Calculated properties

When Pb₇STe₆ (C2/m) is calculated with r²SCAN, the calculated largest spacing between adjacent energy levels near the Fermi level is 0.941 eV and the calculated HOMO-LUMO gap is 0.941 eV.

When Ge_S[0] (site 3 of 3) in a sheet of InGeS₃ (supercell of 30 atoms) is calculated with PBEsol, the calculated largest spacing between adjacent energy levels near the Fermi level is 0.630 eV and the calculated HOMO-LUMO gap is 0.630 eV.